First-principles data

a (110)-oriented ordered MgSe0.5Te0.5 surface in I-42d (d_slab = 13.1 Å) was studied in HISS, where its electron affinity equals 3.05 eV. Within HSE06, a (100)-oriented Au2SrSiSe4 surface in I222 (d_slab = 16.4 Å) is found to have an electron affinity of 3.51 eV. The (001) surface of VNbO4 in I41/a (12.6 Å film) was studied in HISS, where its electron affinity equals 3.74 eV. Within rev-vdW-DF2, a 2D sheet of PtSnSe4 in C2/m (2-layer slab) is found to have an electron affinity of 5.05 eV. a (010)-oriented PbK2SSe surface in P21/m (d_slab = 6.5 Å) was studied in PBEsol, where its electron affinity equals 1.78 eV. Within rev-vdW-DF2, a (100)-oriented Ag2CaGeS4 surface in I222 (d_slab = 6.8 Å) is found to have an electron affinity of 4.62 eV. a (0001)-oriented HgNa2K2As2 surface in R-3m (d_slab = 9.4 Å) was studied in PBEsol, where its electron affinity equals 1.35 eV. A (110) film of Al2PAs (about 8 Å thick) was studied in PBEsol, where its electron affinity equals 4.42 eV. Within PBEsol, a (010)-oriented Ge3O4 surface in Pbam (d_slab = 12.5 Å) is found to have an electron affinity of 4.12 eV. A 2D sheet of hafnium disulfide in R-3m (3-layer slab) was studied in HSE06+D3, where its electron affinity equals 5.01 eV. a (11-20)-oriented Zn3BeSe4 surface in R3m (d_slab = 3.9 Å) was studied in HSE06, where its electron affinity equals 2.86 eV. Within PBEsol, a (010)-oriented Na3Sr2CaSb2Bi surface in Amm2 (d_slab = 13.9 Å) is found to have an electron affinity of 2.33 eV.